Cs2AgPmI6 (P-3m1); r2SCAN+rVV10; enthalpy of formation -1.46 eV atom⁻¹
CdZn2(PO4)2 (P-1); r2SCAN shifted to the HSE06 gap; principal index of refraction at λ = 589 nm with vibration direction 28° from c 1.71; 589 nm refractive index along an indicatrix axis inclined at 16° to b 1.74; index of refraction at 30° to the a-axis for a wavelength of 589 nm 1.75